Calculated properties

Rb2TlMg2Br7 [I4/mmm] was studied in r2SCAN+rVV10, where its electron occupation of the 4p subshell per rubidium atom equals 6.0, its Rb 4p-band center vs. VBM (occupied states) equals -9.33 eV, its electron occupation of the 6s subshell per thallium atom equals 2.0, its Tl 6s-band center vs. VBM (occupied states) equals -3.34 eV, its electron occupation of the 6p subshell per thallium atom equals 0.7 and its electron occupation of the 4p subshell per bromine atom equals 5.7.
FeAsO2Cl [P2_1/m] was studied in r2SCAN+U, where its electron occupation of the 3d subshell per iron atom equals 6.2, its Fe 3d-band center vs. VBM (occupied states) equals -3.88 eV, its electron occupation of the 4s subshell per arsenic atom equals 1.5, its As 4s-band center vs. VBM (occupied states) equals -7.91 eV, its electron occupation of the 4p subshell per arsenic atom equals 1.7 and its As 4p-band center vs. VBM (occupied states) equals -4.71 eV.
Within r²SCAN, BiCoS2 [R-3m] is found to have an electron occupation of the 6s subshell per bismuth atom of 1.9, an occupied Bi 6s band center relative to the Fermi level of -11.01 eV, an electron occupation of the 6p subshell per bismuth atom of 2.8, an occupied Bi 6p band center relative to the Fermi level of -3.37 eV, an electron occupation of the 3d subshell per cobalt atom of 7.6 and an occupied Co 3d band center relative to the Fermi level of -2.23 eV.
Rb2AuSbS4 [Pbcm] was studied in r2SCAN+rVV10, where its electron occupation of the 5p subshell per antimony atom equals 2.5, its electron occupation of the 3p subshell per sulfur atom equals 4.8 and its S 3p-band center vs. VBM (occupied states) equals -1.95 eV.
Within r²SCAN, Gd2Zn(SO4)2(TeO3)2 [P-1] is found to have an electron occupation of the 5d subshell per gadolinium atom of 1.1, a Gd 5d-band center vs. VBM (occupied states) of -3.51 eV, an electron occupation of the 4f subshell per gadolinium atom of 7.1, a Gd 4f-band center vs. VBM (occupied states) of -2.72 eV, an electron occupation of the 3d subshell per zinc atom of 9.9 and a Zn 3d-band center vs. VBM (occupied states) of -3.95 eV.
Within r2SCAN+rVV10, CeS2Cl2 [C2/m] is found to have an electron occupation of the 5d subshell per cerium atom of 2.0, an electron occupation of the 4f subshell per cerium atom of 1.0, a Ce 4f-band center vs. VBM (occupied states) of -1.22 eV, an electron occupation of the 3p subshell per sulfur atom of 4.1, a S 3p-band center vs. VBM (occupied states) of -2.79 eV and an electron occupation of the 3p subshell per chlorine atom of 5.3.
HfTi2IrAu2Al3 [Amm2] was studied in r²SCAN, where its electron occupation of the 5d subshell per hafnium atom equals 3.1, its occupied Hf 5d band center relative to the Fermi level equals -2.54 eV, its electron occupation of the 3d subshell per titanium atom equals 2.8, its occupied Ti 3d band center relative to the Fermi level equals -1.63 eV, its electron occupation of the 5d subshell per iridium atom equals 8.1 and its occupied Ir 5d band center relative to the Fermi level equals -3.50 eV.
Within r²SCAN, SrMgPt [P4/nmm] is found to have an electron occupation of the 5d subshell per platinum atom of 9.6 and an occupied Pt 5d band center relative to the Fermi level of -3.06 eV.
Within r²SCAN, Ba4CaNb3O12 [Im-3m] is found to have an electron occupation of the 5p subshell per barium atom of 5.9, an occupied Ba 5p band center relative to the Fermi level of -13.86 eV, an electron occupation of the 4d subshell per niobium atom of 2.7, an occupied Nb 4d band center relative to the Fermi level of -6.25 eV, an electron occupation of the 2p subshell per oxygen atom of 5.0 and an occupied O 2p band center relative to the Fermi level of -5.08 eV.
Within r²SCAN, La8CoRh2Pd [P2/m] is found to have an electron occupation of the 4d subshell per rhodium atom of 8.3, an occupied Rh 4d band center relative to the Fermi level of -2.91 eV, an electron occupation of the 4d subshell per palladium atom of 9.2 and an occupied Pd 4d band center relative to the Fermi level of -3.79 eV.
BaNi3Au2 [P6/mmm] was studied in r²SCAN, where its electron occupation of the 5p subshell per barium atom equals 6.0, its occupied Ba 5p band center relative to the Fermi level equals -13.22 eV, its electron occupation of the 3d subshell per nickel atom equals 8.9, its occupied Ni 3d band center relative to the Fermi level equals -1.37 eV, its electron occupation of the 5d subshell per gold atom equals 9.7 and its occupied Au 5d band center relative to the Fermi level equals -4.92 eV.
Within r²SCAN, Y2HfN3 [P-3m1] is found to have an electron occupation of the 4d subshell per yttrium atom of 1.6, an occupied Y 4d band center relative to the Fermi level of -3.79 eV, an electron occupation of the 5d subshell per hafnium atom of 2.1, an occupied Hf 5d band center relative to the Fermi level of -4.55 eV, an electron occupation of the 2p subshell per nitrogen atom of 4.2 and an occupied N 2p band center relative to the Fermi level of -4.22 eV.
ScRh2Sn2 [Pmmn] was studied in r²SCAN, where its electron occupation of the 5p subshell per tin atom equals 2.7 and its occupied Sn 5p band center relative to the Fermi level equals -3.38 eV.
Within r2SCAN+rVV10, C16H19NO2 [P21] is found to have an electron occupation of the 2p subshell per nitrogen atom of 3.5 and a N 2p-band center vs. VBM (occupied states) of -3.71 eV.
LiBaAsF6 [P312] was studied in r²SCAN, where its electron occupation of the 5p subshell per barium atom equals 5.9, its Ba 5p-band center vs. VBM (occupied states) equals -10.81 eV, its electron occupation of the 4s subshell per arsenic atom equals 1.8, its As 4s-band center vs. VBM (occupied states) equals -7.09 eV, its electron occupation of the 4p subshell per arsenic atom equals 1.2 and its As 4p-band center vs. VBM (occupied states) equals -5.49 eV.
Cr5Rh [P4/mmm] was studied in r²SCAN, where its electron occupation of the 3d subshell per chromium atom equals 5.0, its occupied Cr 3d band center relative to the Fermi level equals -2.47 eV, its electron occupation of the 4d subshell per rhodium atom equals 8.3 and its occupied Rh 4d band center relative to the Fermi level equals -2.97 eV.
Within r2SCAN+rVV10, Ca3Pb5Br16 [Cm] is found to have an electron occupation of the 6s subshell per lead atom of 2.0, a Pb 6s-band center vs. VBM (occupied states) of -6.31 eV, an electron occupation of the 6p subshell per lead atom of 1.4, an electron occupation of the 4p subshell per bromine atom of 5.5 and a Br 4p-band center vs. VBM (occupied states) of -1.62 eV.
RhAgZn6 [Pmm2] was studied in r²SCAN, where its electron occupation of the 4d subshell per rhodium atom equals 8.9, its occupied Rh 4d band center relative to the Fermi level equals -2.42 eV, its electron occupation of the 4d subshell per silver atom equals 9.8, its occupied Ag 4d band center relative to the Fermi level equals -5.75 eV, its electron occupation of the 3d subshell per zinc atom equals 10 and its occupied Zn 3d band center relative to the Fermi level equals -7.76 eV.
CoNi12Sb3 [P4/mmm] was studied in r²SCAN, where its electron occupation of the 3d subshell per cobalt atom equals 7.7, its occupied Co 3d band center relative to the Fermi level equals -2.92 eV, its electron occupation of the 3d subshell per nickel atom equals 8.9, its occupied Ni 3d band center relative to the Fermi level equals -2.15 eV, its electron occupation of the 5s subshell per antimony atom equals 1.6 and its occupied Sb 5s band center relative to the Fermi level equals -11.12 eV.
Within r²SCAN, Cr5N6 [P6_3/mcm] is found to have an electron occupation of the 3d subshell per chromium atom of 4.4, an occupied Cr 3d band center relative to the Fermi level of -3.29 eV, an electron occupation of the 2p subshell per nitrogen atom of 4.0 and an occupied N 2p band center relative to the Fermi level of -4.79 eV.
Y4Pd3Si [Pmm2] was studied in r²SCAN, where its electron occupation of the 4d subshell per yttrium atom equals 1.9, its occupied Y 4d band center relative to the Fermi level equals -2.25 eV, its electron occupation of the 4d subshell per palladium atom equals 9.3, its occupied Pd 4d band center relative to the Fermi level equals -3.54 eV, its electron occupation of the 3p subshell per silicon atom equals 3.2 and its occupied Si 3p band center relative to the Fermi level equals -2.28 eV.
La3Mg3IrPt2 [P-62m] was studied in r²SCAN, where its electron occupation of the 5d subshell per lanthanum atom equals 2.4, its occupied La 5d band center relative to the Fermi level equals -2.47 eV, its electron occupation of the 4f subshell per lanthanum atom equals 0.2, its occupied La 4f band center relative to the Fermi level equals -2.17 eV, its electron occupation of the 5d subshell per iridium atom equals 8.5 and its occupied Ir 5d band center relative to the Fermi level equals -2.33 eV.
Within r2SCAN+rVV10, La6FeBi2 [P-62m] is found to have an electron occupation of the 5d subshell per lanthanum atom of 2.3, an occupied La 5d band center relative to the Fermi level of -1.58 eV, an electron occupation of the 4f subshell per lanthanum atom of 0.1, an occupied La 4f band center relative to the Fermi level of -1.22 eV, an electron occupation of the 3d subshell per iron atom of 6.6 and an occupied Fe 3d band center relative to the Fermi level of -2.75 eV.
Sr2SnO(PO4)2 [C2/c] was studied in r²SCAN, where its electron occupation of the 2p subshell per oxygen atom equals 5.1 and its O 2p-band center vs. VBM (occupied states) equals -2.46 eV.
Within r²SCAN, LaNiGa3 [I-4m2] is found to have an electron occupation of the 4s subshell per gallium atom of 1.0, an occupied Ga 4s band center relative to the Fermi level of -6.94 eV, an electron occupation of the 4p subshell per gallium atom of 2.2 and an occupied Ga 4p band center relative to the Fermi level of -3.16 eV.
CaCo4In6 [I-42m] was studied in r²SCAN, where its electron occupation of the 3d subshell per cobalt atom equals 7.8, its occupied Co 3d band center relative to the Fermi level equals -2.32 eV, its electron occupation of the 5s subshell per indium atom equals 1.3, its occupied In 5s band center relative to the Fermi level equals -5.46 eV, its electron occupation of the 5p subshell per indium atom equals 2.2 and its occupied In 5p band center relative to the Fermi level equals -3.01 eV.
Rb2Cu2NpTe4 [C2/m] was studied in r2SCAN+rVV10, where its electron occupation of the 4p subshell per rubidium atom equals 6.0, its Rb 4p-band center vs. VBM (occupied states) equals -11.81 eV, its electron occupation of the 3d subshell per copper atom equals 9.8, its Cu 3d-band center vs. VBM (occupied states) equals -2.20 eV, its electron occupation of the 6d subshell per neptunium atom equals 2.4 and its electron occupation of the 5f subshell per neptunium atom equals 4.1.
Within r2SCAN+rVV10, TlBiIn2Br6 [P2_1/c] is found to have an electron occupation of the 6s subshell per thallium atom of 1.9, a Tl 6s-band center vs. VBM (occupied states) of -4.02 eV, an electron occupation of the 6p subshell per thallium atom of 0.8, an electron occupation of the 6s subshell per bismuth atom of 2.0, a Bi 6s-band center vs. VBM (occupied states) of -10.12 eV and an electron occupation of the 6p subshell per bismuth atom of 2.0.
SrYRh4 [F-43m] was studied in r²SCAN, where its electron occupation of the 4d subshell per yttrium atom equals 2.0, its occupied Y 4d band center relative to the Fermi level equals -2.24 eV, its electron occupation of the 4d subshell per rhodium atom equals 8.4 and its occupied Rh 4d band center relative to the Fermi level equals -2.21 eV.
Within r²SCAN, SrAg3In4 [P4/mmm] is found to have an electron occupation of the 4d subshell per silver atom of 9.8, an occupied Ag 4d band center relative to the Fermi level of -5.21 eV, an electron occupation of the 5s subshell per indium atom of 1.3, an occupied In 5s band center relative to the Fermi level of -5.36 eV, an electron occupation of the 5p subshell per indium atom of 2.2 and an occupied In 5p band center relative to the Fermi level of -2.93 eV.
Within r²SCAN, Ag4Au3Ge [Immm] is found to have an electron occupation of the 4d subshell per silver atom of 9.9, an occupied Ag 4d band center relative to the Fermi level of -4.70 eV, an electron occupation of the 5d subshell per gold atom of 9.8, an occupied Au 5d band center relative to the Fermi level of -4.38 eV, an electron occupation of the 4s subshell per germanium atom of 1.8 and an occupied Ge 4s band center relative to the Fermi level of -8.06 eV.
BaInGaF6 [P3m1] was studied in r²SCAN, where its electron occupation of the 5p subshell per barium atom equals 5.9, its Ba 5p-band center vs. VBM (occupied states) equals -11.79 eV, its electron occupation of the 5s subshell per indium atom equals 1.8, its In 5s-band center vs. VBM (occupied states) equals -1.26 eV, its electron occupation of the 5p subshell per indium atom equals 0.5 and its In 5p-band center vs. VBM (occupied states) equals -4.68 eV.